- anatase TiO2 [I41/amd]: r²SCAN density 3.88 g/cm³, energy above competing phases -151 meV/atom, cohesive energy 6.78 eV/atom [experiment: density = 3.899 g/cm³ (anatase, calculated from X-ray cell), cohesive energy = 6.5625 eV per atom (anatase, 0 K)]